First-principles data

We ran r2SCAN+rVV10 on Ir8As8Te3Se5 in P1 and found that its shear modulus is 97 GPa and its Young's modulus E is 241 GPa.

When ZrAs3 in Pnma is calculated with r2SCAN+D4, the calculated density is 6.36 g/cc, the energy relative to competing phases is 52 meV per atom and the density of states at the Fermi energy is 0.16 per eV per atom.